We ran HSE06 hybrid DFT on Tl6TaVS8 (space group P-43m, no. 215) and found that its calculated Eg is 2.87 eV.

We ran HSE06 hybrid DFT on KBeH3 (space group Pnma, no. 62) and found that its calculated Eg is 5.42 eV.

When Sc2BPS6 (space group R3, no. 146) is calculated with HSE06 hybrid DFT, the calculated Eg is 2.41 eV.

When Ca2ZrF8 (space group I-42m, no. 121) is calculated with HSE06 hybrid DFT, the calculated Eg is 8.90 eV.